| crystal | space group | case | functional | remark | result |
|---|---|---|---|---|---|
| HfPdCu | I4mm, #107 | (110) biaxial strain, ε = -0.5% | SevenNet-l3i5 (machine-learned potential) | - | strain-induced change in total energy 0.715 meV/atom; average in-plane stress (σ$_{xx}$ + σ$_{yy}$)/2 (tensile > 0) -1.462 GPa |
| BaSrAl$_4$S$_8$ | C222, #21 | (100) biaxial strain, ε = +2% | r2SCAN | - | strain-induced change in total energy 4.152 meV/atom; average in-plane stress (σ$_{xx}$ + σ$_{yy}$)/2 (tensile > 0) 1.354 GPa |
| Fe$_2$Co$_3$Ga | P$\bar{3}$m1, #164 | (0001) biaxial strain, ε = +1% | MACE-MPA-0 (machine-learned potential) | - | strain-induced change in total energy 3.280 meV/atom; average in-plane stress (σ$_{xx}$ + σ$_{yy}$)/2 (tensile > 0) 4.387 GPa |
| In$_5$BAs$_6$ | Pm, #6 | (001) biaxial strain, ε = -1% | PBEsol | - | strain-induced change in total energy 2.238 meV/atom; average in-plane stress (σ$_{xx}$ + σ$_{yy}$)/2 (tensile > 0) -1.248 GPa |
| rhombohedral KNbO$_3$ | - | +0.75% [11$\bar{2}$0]/[1$\bar{1}$00] shear strain | LDA | - | strain-induced change in total energy 0.200 meV/atom; τ 0.638 GPa |
| NiO | R$\bar{3}$m, #166 | +1.5% uniaxial strain parallel to [1$\bar{1}$00] | rigid-ion Morse (force field) | - | strain-induced change in total energy 1.793 meV/atom; uniaxial stress (tension positive) 4.180 GPa |
| Rb2Na2Pb4SbAs3 | Cm | +2% biaxial strain in the (001) plane | PBEsol | - | strain-induced change in total energy 3.298 meV/atom; average in-plane stress (σ$_{xx}$ + σ$_{yy}$)/2 (tensile > 0) 0.787 GPa |
| InGaB4As6 | Cm | -1% uniaxial strain along [001] | PBEsol | - | strain-induced change in total energy 1.059 meV/atom; uniaxial stress (tension positive) -1.926 GPa |
| Mg3ZnV2O8 | R-3m | +1.2% uniaxial strain along [0001] | MACE-MPA-0 (machine-learned potential) | - | strain-induced change in total energy 0.962 meV/atom; uniaxial stress (tension positive) 2.377 GPa |
| In4Te2SeS | R3m | +0.75% biaxial strain in the (0001) plane | PET-OMat-S+D3(BJ) (machine-learned potential) | - | strain-induced change in total energy 0.672 meV/atom; average in-plane stress (σ$_{xx}$ + σ$_{yy}$)/2 (tensile > 0) 0.444 GPa |
| Rh6PdCu | C2/m | +0.75% biaxial strain in the (001) plane | PET-OMat-S (machine-learned potential) | - | strain-induced change in total energy 1.718 meV/atom; average in-plane stress (σ$_{xx}$ + σ$_{yy}$)/2 (tensile > 0) 2.623 GPa |
| inverse perovskite Ti$_3$InN | - | (111)-plane biaxial strain: +2.4%, cell clamped out of plane | mBEEF | - | strain-induced change in total energy 15.51 meV/atom; average in-plane stress (σ$_{xx}$ + σ$_{yy}$)/2 (tensile > 0) 6.721 GPa |
| HfZrIr$_2$Co$_2$In$_2$ | P$\bar{4}$m2, #115 | (001)-plane biaxial strain: -2.4%, cell clamped out of plane | PBEsol | doubtful | strain-induced change in total energy 25.35 meV/atom |
| Ca2Co2CuO5 | Amm2 | +2% biaxial strain in the (001) plane | PET-OMat-S (machine-learned potential) | - | strain-induced change in total energy 3.415 meV/atom; average in-plane stress (σ$_{xx}$ + σ$_{yy}$)/2 (tensile > 0) 2.109 GPa |
| pyrochlore Bi2Sn2O7 | Fd-3m | +1% biaxial strain in the (110) plane | PBEsol | - | strain-induced change in total energy 2.084 meV/atom; average in-plane stress (σ$_{xx}$ + σ$_{yy}$)/2 (tensile > 0) 2.720 GPa |
| Ta$_2$Mn$_3$Al | Cmmm, #65 | (001) biaxial strain, ε = +1.2% | MACE-MPA-0 (machine-learned potential) | - | strain-induced change in total energy 4.528 meV/atom; average in-plane stress (σ$_{xx}$ + σ$_{yy}$)/2 (tensile > 0) 4.301 GPa |
| Pd9NiAg2 | P4/mmm | -3% biaxial strain in the (001) plane | EAM (force field) | - | strain-induced change in total energy 13.37 meV/atom; average in-plane stress (σ$_{xx}$ + σ$_{yy}$)/2 (tensile > 0) -5.223 GPa |
| SnB$_2$VO$_6$ | R$\bar{3}$, #148 | -2.4% uniaxial strain parallel to [0001] | SevenNet-l3i5 (machine-learned potential) | - | strain-induced change in total energy 1.421 meV/atom; uniaxial stress (tension positive) -1.710 GPa |
| Ti$_3$Nb$_2$V$_2$N$_7$ | R3m, #160 | (0001) biaxial strain, ε = +2.25% | PET-MAD-S 1.6 (machine-learned potential) | - | strain-induced change in total energy 10.23 meV/atom; average in-plane stress (σ$_{xx}$ + σ$_{yy}$)/2 (tensile > 0) 7.772 GPa |
| Zr5VC6 | C2/m | -1.5% biaxial strain in the (001) plane | PET-OMat-S (machine-learned potential) | - | strain-induced change in total energy 8.158 meV/atom; average in-plane stress (σ$_{xx}$ + σ$_{yy}$)/2 (tensile > 0) -7.235 GPa |
| AlGa4NP4 | P1 | -0.8% biaxial strain in the (001) plane | GFN1-xTB (tight binding) | - | strain-induced change in total energy 1.062 meV/atom; average in-plane stress (σ$_{xx}$ + σ$_{yy}$)/2 (tensile > 0) -1.062 GPa |
| Cu$_2$Al$_3$ | P$\bar{3}$m1, #164 | (10$\bar{1}$0) biaxial strain, ε = +1.6% | EAM (force field) | - | strain-induced change in total energy 1.371 meV/atom; average in-plane stress (σ$_{xx}$ + σ$_{yy}$)/2 (tensile > 0) 0.894 GPa |
| HfTiGe2O8 | I-4 | -0.8% biaxial strain in the (001) plane | WC | - | strain-induced change in total energy 2.065 meV/atom; average in-plane stress (σ$_{xx}$ + σ$_{yy}$)/2 (tensile > 0) -4.102 GPa |
| ZrIrCo$_4$ | F$\bar{4}$3m, #216 | under uniaxial strain of +1.5% in the [001] direction, other dimensions fixed | PET-OMat-S (machine-learned potential) | - | strain-induced change in total energy 2.584 meV/atom; uniaxial stress (tension positive) 4.160 GPa |